formula; space group; case; functional; substitution energy [eV]
RhIrB2O6; No. 148; Pt_Ir, 1 in 4; r2SCAN+rVV10; 1.5